Simulation summary

* HfZrO4 (Pc), Y on Zr's site next to a vacancy of O, polar orthorhombic phase, Hf and Zr in alternate (001) planes, charge +2, spin 1/2, on the O site with 1 Hf and 2 Zr at a mean 2.11 Å, about C1 symmetry, nucleus: O with 2 Hf at 2.11 to 2.14 Å, 1 O at 2.30 Å and 1 Y at 2.35 Å, with the most spin: r2SCAN on HSE06 geometries (remark: in a test radical the isotropic part was over 25% off the all-electron value) ¹⁷O isotropic hyperfine coupling constant -80.4 MHz, A_dip(¹⁷O) (A∥ = A_iso + 2A_dip) -81.3 MHz
* B₂H₆ adsorbate on a clean In₀.₅Ga₀.₅As(110) substrate, coverage 0.69 per nm², intact: HSE06-D3//r2SCAN+rVV10 (remark: the same calculation in r2SCAN+rVV10 missed its lab check; the alloy is an ordered stand-in) adsorption energy E_ads (negative = exothermic) -0.43 eV
* anatase TiO₂:Y (2 Y replacing Ti, 1 O vacancy, 24-formula-unit cell), lowest arrangement found, stress-free, space group Pm: PBEsol (remark: not checked against measurements) lowest optical phonon frequency at q = 0 (71-atom cell, no non-analytic correction) 50 cm-1, highest optical phonon frequency at q = 0 (71-atom cell, no non-analytical correction) 919 cm-1
* wurtzite OZn, Mg incorporated on the Zn sublattice neighboring Cu incorporated on the Zn sublattice, charge +1, spin 1, about C1 symmetry: r2SCAN on HSE06 geometries total copper spin population 0.90 electrons, total magnesium spin population 0.00 electrons, total oxygen spin population 1.00 electrons, total zinc spin population 0.10 electrons
* pristine InP(110) surface, etch step SF6(g) → 2 F (each on 1 In) + SF4 (near the surface, with no covalent bond to it) (SF6 breaking its S-F bond), 1.47 nm² cell: HSE06-D3(BJ)//r2SCAN+rVV10 (remark: not checked against measurements; a spin crossing wasn't calculated) activation energy from the adsorbed state 1.37 eV, TS energy relative to separated reactants 1.08 eV, overall activation barrier (maximum energy increase from any state to a subsequent one) 1.37 eV
* rutile (O₂Ti), Fe incorporated on the Ti sublattice, net spin 4 μB at charge 0 and 5 μB at charge -1: HSE06 (remark: depends on the cell's size; from an extrapolated curve; such barriers missed their lab check, and real ones can be far lower) ΔE_b for e⁻ capture (Marcus), initial charge state 0 0.52 eV
* PdSi (Pnma), unsupported nanowire of diameter 0.87 nm with its axis along [010], made, 14 atoms per repeat, as Pd7Si7, 300 K, current along the wire: r2SCAN (remark: not checked against measurements) Sharvin conductance 3.78 G₀, area-specific ballistic conductance G_bal/A 0.488 ×10¹⁵ S/m², ratio of ballistic conductance per cross-sectional area to that of the bulk 0.993, σ/σ_bulk (same constant τ) 0.538
* cleavage of the Si–Si bond in the Si cluster model Si(OH)₃-SiF₃ by aqueous HF₂⁻, 3 further explicit waters, etchant at 1 mol/L, associative path: r2SCAN-D4/SMD//B3LYP-D4 (remark: this method missed its lab check) maximum Gibbs energy rise from the reactants or any minimum to a later transition state at 25 °C 28.4 kJ/mol, common logarithm of the transition-state theory (TST) rate per bond per second in 1 molar etchant at 25 °C 7.8
* cubic diamond (C), N on a lattice site neighboring N on a lattice site, charge +1, spin 1/2, about D3d symmetry, nucleus: C with 4 C at 1.54 Å, 4.36 Å from the atom with the most spin, mean of 6 alike: HSE06 A_iso(¹³C) 0.46 MHz, ¹³C anisotropic hyperfine parameter b (A∥ = a + 2b) 0.20 MHz, spin density integrated over the atom's Voronoi cell 0.000 electrons
* a-GaZnO (Ga:Zn = 2:1), Ga atom (bonded to 4 O; 2.35 Å from the defect) at interstitial H (charge +1; as a hydroxyl; nearest metals Ga at 2.3 Å, Ga at 2.5 Å, Ga at 2.5 Å, Ga at 2.7 Å and Zn at 2.8 Å): LAK on r2SCAN geometries (remark: such values missed their lab check; a learned potential made the glass; includes a lasting rearrangement of the glass) NQCC C_Q for Ga-71 -15.8 MHz
* amorphous In-Ga-Zn oxide (In:Ga:Zn = 3:2:1), Ga atom (with a share of the trapped electrons; neighbours O at 1.88, 1.93 and 2.02 Å; nearest metal Zn at 2.65 Å; 1.6 Å from the defect) at an O vacancy (charge 0; the missing O was bonded to 1 In, 1 Ga and 1 Zn; nearest metals Zn at 1.6 Å, Ga at 1.6 Å, In at 2.2 Å, Ga at 3.2 Å and Ga at 3.7 Å): HSE06 ΔSCF on r2SCAN geometries (remark: not checked against measurements; a learned potential made the glass) Ga 2p XPS binding energy shift vs. the mean over Ga atoms in the defect-free film -0.51 eV
* Si dangling bond (backed by three Si) with added S near the interface of SiO2 on Si0.75Ge0.25(001) strained to Si, 0.8 Å into the Si0.75Ge0.25 from interface 2: HSE06 (remark: one site in one model; the passivant also bonds to other atoms; its depth differs with its charge) net magnetic moment (spin only) in charge state -1 0.00 μ_B, nearest-neighbor distance of the S atom, to Si, charge state -1 2.041 Å, IAO charge of the S atom, charge state -1 -0.52 e
* bare monoclinic ZrO2(001), surface O atom (bonded to 2 Zr, and to Si of the adsorbate; 0.1 Å above the adsorbate-free surface's top heavy atom) beside reacted SiMe3Cl (split into C3H9Si (on O) and Cl (on Zr)), coverage 0.93 per nm²: r2SCAN ΔSCF on r2SCAN+rVV10 geometries (remark: its lab check passed, but had no case like this; the surface is metastable, as it has a lower form; other products may be lower) BE(O 1s) relative to E_vac of the surface prior to adsorption (single-line experimental calibration) 536.43 eV, E_B(O 1s) − E_B(substrate O 1s) 0.75 eV, initial-state component of the O 1s binding energy shift with respect to the substrate line 0.16 eV, final-state contribution to the O 1s core-level shift relative to the substrate peak 0.59 eV
* interstitial O at the Σ3 (112)[1-10] symmetric tilt grain boundary in L12 Al3Sc, 0.61 solute atoms per nm²: r2SCAN closest O-Al approach 1.82 Å, closest O-Sc approach 2.08 Å, expansion normal to the boundary relative to the clean boundary 0.06 Å
* CH₃C(C)NCCHN* → CH₃C(C)NC* + HCN* on the (110) face of CoAl, Al/Co-terminated, with 3.3 AlCl nm⁻² preadsorbed, 0.91 nm² cell: harmonic transition-state theory on RPBE//rev-vdW-DF2 (remark: the barrier may be too high, as the path starts above the reactants' lowest state) log10 of the forward rate constant in s⁻¹ at 200 °C 1.9, log10 of the forward rate constant in s⁻¹ at 300 °C 4.0, log10 of the forward rate constant in s⁻¹ at 400 °C 5.5, log10 of the reverse rate coefficient in s⁻¹ per surface site at 300 °C, for unit coverages of the reacting species -5.0
* otherwise clean GaAs(111)A-2×2, reaction AsH2C(CH3)3(g) + Cl* → AsHC(CH3)3* + HCl(g) (exchange with a surface group; the molecule's H atom bonds to the surface group's Cl atom, and the rest of the molecule stays on the surface) at a surface Ga atom, a neighbouring As bears H, 1.66 nm² cell: r2SCAN+rVV10 net charge of the reacting Ga atom from Bader analysis of the transition state 0.72 e, net charge of the reacting Cl atom from Bader analysis of the transition state -0.41 e, net charge of the reacting As atom from Bader analysis of the transition state 0.17 e, net charge of the reacting H atom from Bader analysis of the transition state 0.29 e
* amorphous InGaZnO_x (In/Ga/Zn molar ratio 5/1/3), In atom (bonded to 6 O; 3.49 Å from the defect) at an O vacancy holding one H (charge +1; as H on metal; the missing O was bonded to 1 In, 1 Ga and 1 Zn; nearest metals Ga at 1.7 Å, Zn at 1.8 Å, In at 2.3 Å, Zn at 3.4 Å and In at 3.5 Å): LAK on r2SCAN geometries (remark: such values missed their lab check, which had only other elements; a learned potential made the glass) QCC C_Q for In-115 -137 MHz
* β-N₄Si₃ (P6₃/m), N vacancy neighboring C incorporated on the N sublattice, on the N site with 3 Si neighbours at a mean 1.73 Å and the N site with 3 Si neighbours at a mean 1.74 Å, net spin 0 μB at charge 0 and 1 μB at charge -1: r2SCAN + one-dimensional multiphonon theory with HSE06 coupling (remark: other routes probably dominate; such values missed their lab check badly, and real capture can be far faster) direct multiphonon hole capture cross-section at 300 K, charge state -1 5.1e-21 cm²
* InAlP2 (P-4m2) with Ge on 12.5% of the In sites (1.4×10²¹ cm⁻³), ordered alloy, periodic array of neutral dopants, at the undoped r2SCAN lattice, no spin-orbit coupling: TASK on r2SCAN geometries (remark: not checked against measurements; the band edge that is followed isn't the host's outermost in this method) theoretical undoped band-gap energy E_g0 2.575 eV
* Zr substituting for Ni at the Σ5 (210)[001] symmetric tilt grain boundary in CsCl-type NiAl, one Zr atom per 0.37 nm² of boundary, pulled along its normal at 0 K with the lateral lattice held, 88-site bicrystal 5.7 Å across at its narrowest with boundaries 14 Å apart: r2SCAN (remark: not checked against measurements; the boundary with Zr gave way in part first, so it may depend much on the loading steps) change in ideal tensile strength (ITS) with respect to the undoped grain boundary -22.8 %
* reaction Zr(MeCp)(CH3)* → Zr(CH3)* + (MeCp)* on Si-terminated ZrSi2(021) (axes c < a < b): r2SCAN+rVV10//rev-vdW-DF2 (remark: this method puts whole depositions too far uphill) energy change of the surface reaction, each species adsorbed on its own 1.21 eV
* gas-phase formation of MoH₂(O)₂ and SiH₃I from MoH(O)₂I and SiH₄ via ligand exchange: ωB97X-D3(BJ) Mo–I interatomic distance for the bond that reacts in the first reactant 2.57 Å, MBO(Mo–I) for the reacting bond in the first reactant 1.12, Mo partial charge in the first reactant (Hirshfeld scheme) 0.79 e, length of the reacting Si–H bond in the second reactant 1.48 Å, Mayer bond order in reactant 2 of the Si–H bond involved in the reaction 0.96, silicon partial charge in reactant 2 (Hirshfeld scheme) 0.29 e
* the gas-phase insertion Ta(CH3)3Cl2 + SiCl2 → Ta(SiCl3)(CH3)3Cl: ωB97X-D3(BJ) Hirshfeld charge on Ta in the product 0.65 e, Hirshfeld charge on Si in the product 0.18 e
* alpha-Al2O3 (R-3c), F on O's site next to a vacancy of O, net spin 0 μB at charge +1 and 1 μB at charge 0, in a metastable form at charge +1: DD-r2SCAN (remark: such values missed their lab check) Franck–Condon shift d_FC in charge state +1, from the geometry of charge state 0 1.80 eV, dimensionless Huang–Rhys coupling constant S for the defect relaxing in charge state +1 from its charge 0 geometry 41, effective vibrational quantum ħΩ at charge +1 along the generalized coordinate Q between charge states +1 and 0 38 meV, Franck–Condon shift d_FC in charge state 0, from the geometry of charge state +1 1.86 eV, dimensionless Huang–Rhys coupling constant S for the defect relaxing in charge state 0 from its charge +1 geometry 38, effective vibrational quantum ħΩ at charge 0 along the generalized coordinate Q between charge states +1 and 0 43 meV